First-principles data

Compound; Symmetry; Method; Refractive index; Birefringence
ordered Cs₀.₂₅Rb₀.₂₅Na₀.₅O; P3̄m1; r²SCAN, of the electrons alone; 1.656; 0.175